DFT results

SrMnTeO6 (P312), neutral interstitial O (O_i), 27-atom supercell, elemental reference states by r²SCAN → E_form 1.8 eV